Calculated properties

Compound; Symmetry; Case; Functional; Remark; Result
cubic Mg2Pu; Fd-3m; -; DFT-PBEsol; doubtful; formation enthalpy 0.08 eV/atom
Pb3CdSSe3; Imm2; -1% uniaxial strain along [100]; r2SCAN+rVV10; doubtful; electron band mass 0.43 m0
rhombohedral ZnCu2Ag2; R-3m; -; optB88-vdW; -; average DOS within approximately ±0.2 eV of the Fermi level 0.273 states/eV per atom
Au3TeSe3Br; R3m; -; DFT-PBEsol; -; electron band mass 0.18 m0